First-principles data

SrCuTeF [P4/nmm] by HSE06 → calculated smallest direct band-gap energy Eg,dir 2.54 eV
CaLaO4F [Pnma] by r²SCAN → ρ 4.72 g/cm³, E_hull (compound itself excluded from the hull) 115 meV atom⁻¹, cohesive energy Ec 5.22 eV atom⁻¹
Bi2CaO4 [C2/c] by Meep, on r²SCAN with the gap of HSE06 → WGP extinction ratio at 193 nm 43.0 dB, WGP transmittance at 193 nm 28 %
Ga2Mg2O5 [C2/m] by r²SCAN → compression modulus 171 GPa
chalcopyrite Ga0.5Al0.5P, temperature: 300, grain: 20 by r²SCAN → c-axis lattice thermal conductivity at 300 K from the Boltzmann transport equation with r2SCAN 46.58 W/(m K)
selenious anhydride [P2_12_12_1] by r²SCAN+rVV10 → ρ 4.26 g/cm³, E_hull (compound itself excluded from the hull) 24 meV atom⁻¹, cohesive energy Ec 3.53 eV atom⁻¹; vs experiment: SeO2 (selenolite, tetragonal, P42/mbc): density = 4.161 g/cm³ (299 K, X-ray diffraction)
Fe2CoNi [F-43m] by r²SCAN → calculated band gap 0.00 eV
CrGa3Mn2O8 [R-3m] by r²SCAN+U → formation energy per atom -2.21 eV atom⁻¹
GePH [R3m] by HSE06+D3 → HSE06 maximum zone-center phonon frequency without the non-analytical term correction 2110 cm⁻¹, HSE06 intensity of the strongest IR band as a share of the total IR intensity 54 %, integrated molar absorption coefficient of the strongest IR line at the HSE06 level 631 km/mol per formula unit, volume-normalized sum of all IR mode intensities calculated with HSE06 22.55 km/mol per Å³, strongest IR-active phonon frequency from the HSE06 hybrid functional 578 cm⁻¹
diantimony tritelluride [C2/m] by r²SCAN+rVV10 → r2SCAN phonon thermal conductivity in the a direction at 300 K from Boltzmann transport theory 0.66 W/(m K), r2SCAN lattice thermal conductivity κL in the b direction at 300 K from the phonon Boltzmann equation 1.86 W/(m K), c-axis lattice thermal conductivity at 300 K from the Boltzmann transport equation with r2SCAN 1.03 W/(m K), phonon MFP at 50% of cumulative κL at 300 K from the Boltzmann transport equation with r2SCAN 18.7 nm, isotopically pure average lattice thermal conductivity at 300 K (r2SCAN, BTE) 1.18 W/(m K), 4-phonon to total scattering rate ratio for heat-carrying modes (phonon BTE, r2SCAN, 300 K) 8.4 %; vs experiment: Sb2Te3 (R-3m): thermal conductivity = 0.96 W/(m K) (single crystal, in the basal plane, 298 K, lattice part, p-type), thermal conductivity = 1 W/(m K) (along c, bulk, approximate)
PtLi4 [I4/m] by r²SCAN → ρph(300 K) along the most conductive axis 12.06 uOhm cm, ratio of the largest to the smallest principal resistivity 1.17, ρph(77 K) from Ziman's formula with r2SCAN 1.68 uOhm cm, phonon-limited temperature coefficient of resistivity α (r2SCAN, 300 K) 0.393 % per K, τ_Drude (300 K, r2SCAN) 15.9 fs, r2SCAN plasma frequency 4.93 eV
Nb6MgO16 [Cm] by PBEsol → shear modulus 84 GPa, Young's modulus 217 GPa
Al2SiCN2 [Cmc2_1], temperature: 300, grain: 20 by HSE06 → lattice part of the thermal conductivity parallel to c at 300 K (Boltzmann transport theory, HSE06 hybrid DFT) 214.95 W/(m K)
MnCs3O3 [P-1] by r²SCAN+U → total magnetic moment per atom 0.00 Bohr magnetons per atom
ZrLu2N3 [I4/mmm] by r²SCAN → ρ 10.49 g/cm³, E_hull (compound itself excluded from the hull) 7 meV atom⁻¹, cohesive energy Ec 6.83 eV atom⁻¹, electronic DOS g(EF) 0.17 per eV per atom
tetragonal germanium(IV) oxide, temperature: 300, bands: hse06, carriers: electrons, doping: 19 by AMSET (r²SCAN's bands fitted to HSE06's, without spin-orbit coupling) → n-type carrier mobility at 300 K computed with AMSET 371 cm² V⁻¹ s⁻¹, electron mobility μe at 300 K along the second-highest-mobility axis (AMSET) 343 cm² V⁻¹ s⁻¹, Fröhlich scattering fraction for electrons in the impurity-free crystal at 300 K 88 %, electron POP scattering rate at 300 K (undoped crystal) 14.9 per ps, electron mobility at n = 10¹⁹ cm⁻³ and 300 K (AMSET) 191 cm² V⁻¹ s⁻¹, electrical conductivity σ calculated with AMSET for 10¹⁹ cm⁻³ electron doping at 300 K 307 S/cm